[DD-PBE0] Li2YO6I (R-3), Cl substituting for I, 1 in 4: calculated widest gap near the Fermi level = 4.749 eV, calculated gap between filled and empty levels = 4.749 eV
[MACE-MPA-0 (machine-learned potential)] Ga3Au4Sr2Ge (C222), substitutional indium on the gallium site (In_Ga) (4-fold site), substitution level 1/9: substitution energy = 0.18 eV
[MACE-MPA-0 (machine-learned potential)] ordered GaP0.75As0.25 (P222_1), substitutional tellurium on the arsenic site (Te_As), substitution level 1/4: substitution energy = 0.26 eV
[DFT-LDA] In2Sc4YN7 (C2/m): calculated widest gap near the Fermi level = 0.786 eV, calculated gap between filled and empty levels = 0.786 eV
[DFT (r2SCAN)] Pb3Au (110) surface (I-42m), d_slab = 8.5 Å (remark: doubtful): density of states within about 0.2 eV of the Fermi level = 0.554 states/eV per atom
[r2SCAN+rVV10] CoLa2MgC (P4/mmm): density of states within about 0.4 eV of the Fermi level = 0.633 states/eV per atom
[MACE-MPA-0+D3(BJ) (machine-learned potential)] Ag2ThBa2Se5 (C2/m), substitutional strontium on the barium site (Sr_Ba), substitution level 1/6: substitution energy = 0.22 eV
[DFT (r2SCAN)] Mn2Ga2Sn, (0001) film, about 15 Å thick (on the ordered crystal's own axes), with Cd for the outermost Ga: work function = 3.97 eV